Simulation summary

Calculations on amorphous InGaZnO4 containing an H_i defect (EF at CBM, ½H2 as reference state, 168-atom structure no. 2) with HISS (remark: a learned potential made the glass; not checked against measurements) yield a formation energy E^f[X^q] of the lowest-energy site, q = +1 of -0.54 eV, a formation energy at the energetically preferred site for net charge -1, taking only the hydride form for the -1 state of 0.34 eV and a formation energy of a hydroxyl with two nearby trapped electrons at the most stable site in charge state -1 of 0.33 eV.